| Formula | Space group | System | Theory | Remark | Result |
|---|---|---|---|---|---|
| tetragonal Hg2SiTe4 | I-4 | - | r2SCAN+rVV10 | - | volume 32.1 A^3/atom |
| rhombohedral CsHf2(AsO4)3 | R-3c | - | r2SCAN+rVV10 | - | volume 16.0 A^3/atom |
| orthorhombic Sc6Ru5 | Immm | - | r²SCAN | - | bulk elastic modulus 122 GPa |
| monoclinic LaIn3S6 | P21/m | - | derived from HSE06, and from the study of self-trapping (r2SCAN+rVV10, with the carrier's self-interaction removed), with any spin-orbit correction | - | calculated band gap (including any spin-orbit correction) minus the self-trapped hole level depth 1.30 eV |
| BaCaCdSe3 | Cmcm | - | HSE06 | - | calculated minimum direct energy gap 2.72 eV; calculated band gap in the presence of spin-orbit coupling 2.60 eV; crystallographic density D_x 4.98 g/cm³; energy relative to the most stable decomposition products 47 meV atom⁻¹ |
| α-cobalt pyrophosphate | P21/c | - | r2SCAN+U | - | calculated band gap 3.53 eV |
| Sr2Nb5O9 | P4/mmm | (001) surface | r²SCAN | - | surface energy σ 1.16 J/m² |
| tetragonal NdZrSb | I4/mmm | - | r2SCAN+rVV10 | 4f moments left out; the magnetic order is undecided | site magnetic moment (max.) 0.14 μB; saturation magnetic polarisation J_s 0.06 T; magnitude of the spin polarization at the Fermi level 24 % |
| tetragonal La2Ni4Ge3As | P4mm | - | r²SCAN | - | bulk elastic modulus 113 GPa |
| Aurivillius-phase strontium bismuth tantalate (100) surface | Cmc21 | - | r²SCAN | - | ionization potential 7.67 eV |
| wolframite-type scandium tantalate | - | - | r2SCAN+rVV10 | - | DOS effective mass of electrons m_de 4.71 mₑ; hole DOS mass 7.31 mₑ; smallest vertical gap to the next band up among states near the conduction band edge 0.00 eV; minimum directional electron effective mass 2.09 mₑ; maximum directional electron effective mass 2.53 mₑ; magnitude of the exchange splitting of the conduction band edge 0.00 eV |
| tetragonal Cu2BeSiTe4 (211) surface | I-42m | - | r2SCAN+rVV10 | - | surface energy σ 0.56 J/m² |
| ZrSnSe4 | P-3m1 | - | r²SCAN | - | calculated minimum direct energy gap 1.32 eV |
| monoclinic trititanium pentoxide (001) surface | C2/m | - | r²SCAN | - | surface energy σ 0.89 J/m² |
| rhombohedral Ge3Te4 | R-3m | - | r2SCAN+D4 | - | bulk elastic modulus 35 GPa |
| orthorhombic RbZnAuS2 | Cmme | - | G0W0 from r2SCAN (with r2SCAN's spin-orbit coupling added) | - | calculated smallest direct gap from G0W0 with spin-orbit coupling 3.03 eV; calculated offset of the smallest direct gap above the band gap in G0W0 with SOC 0.06 eV |
| orthorhombic CdPtRh2O6 | Cmmm | - | r²SCAN | - | E_form -0.96 eV atom⁻¹ |
| cubic TcIr7 | Fm-3m | - | r²SCAN | - | calculated band gap 0.00 eV |
| monoclinic ordered AgTe0.5S1.5 | Cc | v_{Ag}[0] center | r2SCAN+rVV10 | - | net magnetic moment of the vacancy supercell relative to the pristine supercell 0.00 μB |
| monoclinic CaBi2O4 | C2/m | - | HSE06 | - | magnetic moment per atom 0.00 μB/atom |
| orthorhombic SrPd5Sn3 (041) surface | Cmcm | - | RPBE | perhaps lowered by a distortion | surface energy σ 0.71 J/m² |
| InAlBi2 | I-42d | - | r2SCAN+rVV10 | - | equilibrium crystal shape (ECS) elongation 1; flatness of the equilibrium crystal shape 1.01; weighted surface energy of the Wulff shape 0.516 J/m²; nanoparticle formation energy (size 5 nm) 0.135 eV atom⁻¹; particle sphericity from the Wulff construction 0.95 |
| triclinic Ni9O10 (10-3) surface | P-1 | - | r²SCAN | - | surface energy σ 1.01 J/m² |
| trigonal SrZn2Sb2 | P-3m1 | - | r²SCAN | - | equilibrium crystal shape (ECS) elongation 1; flatness of the equilibrium crystal shape 1.103; surface area fraction of the dominant form on the equilibrium crystal shape 80 %; weighted surface energy of the Wulff shape 0.33 J/m²; nanoparticle formation energy (size 5 nm) -0.528 eV atom⁻¹; particle sphericity from the Wulff construction 0.84 |